First-principles data

SevenNet-l3i5 (machine-learned potential) run on AgCuGaInSe4 in No. 82, Pb_Cu, 1 out of 4 finished: substitution energy = 0.27 eV
r²SCAN run on AgAlO2 in Pna21, Se substituting for Ag, 1 in 8 finished: substitution energy = 2.11 eV